First-principles data

With harmonic transition-state theory on RPBE//rev-vdW-DF2, we obtain for the dissociation of adsorbed SiH2Cl2 into adsorbed SiH2Cl and Cl on Mo(110) (remark: it probably has a faster way to split) a 200 °C forward rate constant, log10(k/s⁻¹) of 12.5, a 300 °C forward rate constant, log10(k/s⁻¹) of 12.6, a 400 °C forward rate constant, log10(k/s⁻¹) of 12.6, a log10 kb (s⁻¹ per site, unit coverages) at 300 °C of 4.3 and a common logarithm of the reaction probability per molecule striking the surface from the gas at 300 °C of 0.0.
With RPBE on rescaled PBEsol geometries, we obtain for a free-standing 1.76 nm thick (100) film of Pt (Fm-3m) (9 atomic layers) a g(EF), electronic density of states per atom at the Fermi level of 2.41 states/(eV atom).